DFT results

| Formula | Case | Theory | Remark | Result |
|---|---|---|---|---|
| gaseous SiCl(OEt)⁺ | doublet, cation of: chloro(ethoxo)silicon | ωB97X-D3(BJ) | - | Si–Cl distance 1.971 angstrom; Si–O distance 1.561 angstrom; chlorine–silicon–oxygen angle 119 ° |
| transition state of the gas-phase reaction SiCl(CH3)3 + Si(OH)3(Si(OH)3) → Si(CH3)3(Si(OH)3) + SiCl(OH)3 | singlet path; second reactant: a molecular model of an oxygen vacancy, which is an Si-Si bond; surface modeled: silica | ωB97X-D3(BJ) | another of the model's groups binds in the highest saddle, which may lie too low | incipient Si–Cl bond distance 3.04 angstrom; MBO of the forming Si–Cl bond 0.19 |
| initial complex formed between SiH2Cl2 and HN(CH3)2 in the gas phase before protolytic cleavage to SiH2ClN(CH3)2 and HCl | singlet spin state | ωB97X-D3(BJ) | - | interatomic distance R(Si-Cl) for the bond cleaved during the reaction 2.08 angstrom; Mayer bond order (MBO) of the Si–Cl bond cleaved during the reaction 1.06; interatomic distance R(H-N) for the bond cleaved during the reaction 1.02 angstrom; Mayer bond order (MBO) of the H–N bond cleaved during the reaction 0.95; Si–N separation for the bond created by the reaction 2.20 angstrom; Mayer bond order of the Si–N bond formed in the reaction 0.41 |
| product complex for the gas-phase ligand-exchange reaction RhCl(CO)2 + SiH2I2 → RhI(CO)2 + SiH2ClI | singlet spin state | ωB97X-D3(BJ) | - | Si–Cl separation for the bond created by the reaction 2.07 angstrom; Mayer bond order of the Si–Cl bond formed in the reaction 1.09 |
| gas-phase ligand-exchange TS for SiH2Cl2 + Zn(C2H5)2 → SiH2ClCH2CH3 + Zn(C2H5)Cl | singlet reaction channel | ωB97X-D3(BJ) | - | breaking Si–Cl bond length 2.14 angstrom; Si-Cl Mayer bond order (breaking bond) 0.93; breaking Zn–C bond length 2.11 angstrom; Zn-C Mayer bond order (breaking bond) 0.52; incipient Si–C bond distance 2.28 angstrom; MBO of the forming Si–C bond 0.54 |
| gaseous SiCl(OMe)2⁺ | singlet, cation of: chlorodimethoxosilicon | ωB97X-D3(BJ) | - | Si–Cl distance 1.953 angstrom; distance from the silicon centre to a ligand oxygen atom 1.558 angstrom; minimum Cl-Si-O angle 118 °; max. bond angle Cl-Si-O 122 °; O–Si–O interatomic angle 121 ° |
| gas-phase reaction SiH2Cl2 + HI → SiH2ClI + HCl | - | ωB97X-D3(BJ) | - | distance between the Si and Cl atoms of the reacting bond in the first reactant 2.04 angstrom; Mayer bond order of the first reactant's reacting silicon–chlorine bond 1.18; Hirshfeld charge of Si in the first reactant 0.35 e; H–I interatomic distance for the bond undergoing reaction in the second reactant 1.61 angstrom; H-I Mayer BO (reacting bond, reactant 2) 0.99 |
| gaseous SiCl(OSiH3) | name: chloro(siloxo)silicon | ωB97X-D3(BJ) | - | distance from the silicon centre to a ligand chlorine atom 2.108 angstrom; distance from the silicon centre to a ligand oxygen atom 1.629 angstrom; Cl-Si-O angle (at the central atom) 101 degrees |
| the gas-phase abstraction CuCl + SiCl3 → Cu + SiCl4 | - | ωB97X-D3(BJ) | - | r_Si–Cl (new bond in product 2) 2.02 angstrom; Si-Cl Mayer BO (bond formed, product 2) 1.25; Hirshfeld (stockholder) charge on the second product's Si atom 0.34 e |
| transition state (TS) of HfCl4(g) + cyclo[OSiH2OSiH2OSiH2](g) → Hf(OSiH2OSiH2OSiH2Cl)Cl3(g) | singlet path; second reactant: a molecular model of a siloxane ring of three Si; surface modeled: silica | ωB97X-D3(BJ) | - | incipient Si–Cl bond distance 2.29 angstrom; MBO of the forming Si–Cl bond 0.69 |
| gaseous SiCl2(OEt)⁺ | singlet, cation of: dichloro(ethoxo)silicon | ωB97X-D3(BJ) | - | distance from the silicon centre to a ligand chlorine atom 1.945 angstrom; Si–O distance 1.550 angstrom; Cl–Si–Cl interatomic angle 119 °; minimum Cl-Si-O angle 118 °; max. bond angle Cl-Si-O 122 ° |
| gaseous SiCl3(NEt2)⁺ | doublet, cation of: trichloro(diethylamino)silane | ωB97X-D3(BJ) | - | distance from the silicon centre to a ligand chlorine atom 1.995 angstrom; Si–N distance 1.822 angstrom; smallest ∠(Cl–Si–Cl) 113 °; largest Cl–Si–Cl bond angle 114 °; minimum Cl-Si-N angle 103 °; max. bond angle Cl-Si-N 107 ° |
| the transition state of the gas-phase addition MoO2I2 + SiH2Cl2 → MoO(SiH2ClO)ClI2 | singlet path | ωB97X-D3(BJ) | - | breaking Si–Cl bond length 2.35 angstrom; Si-Cl Mayer bond order (breaking bond) 0.58; incipient Mo–Cl bond distance 2.46 angstrom; MBO of the forming Mo–Cl bond 0.68; incipient Si–O bond distance 1.82 angstrom; MBO of the forming Si–O bond 0.68 |
| precursor complex for gas-phase conversion of MoOCl4 and Si(NH2)(OSiH3)3 into MoO(NH2)Cl3 and SiCl(OSiH3)3 | singlet; second reactant: a molecular model of an amino group on oxide; surface modeled: silicon oxynitride | ωB97X-D3(BJ) | - | Si–Cl separation for the bond created by the reaction 3.37 angstrom; Mayer bond order of the Si–Cl bond formed in the reaction 0.06 |
| first transition state in the aqueous cleavage of the Si-Cl bond of Si(OSiH3)2(OH)-Cl (a cluster model of SiO2 with leftover Cl) by F⁻ | 3 further explicit waters, etchant at 1 mol/L, associative path; at this point: Si-F forms | B3LYP-D4/C-PCM | - | Si–Cl(leaving group) distance 2.141 angstrom; absolute value of the imaginary frequency 135 cm⁻¹; Si···F distance for the bond being formed 2.273 angstrom; angle between the forming bond and the leaving-group bond 178 ° |
| transition state for the gas-phase silylation reaction CrO2Cl2 + Si2H6 → CrO2(SiH3)Cl + SiH3Cl | singlet reaction channel | ωB97X-D3(BJ) | - | incipient Si–Cl bond distance 2.48 angstrom; MBO of the forming Si–Cl bond 0.42 |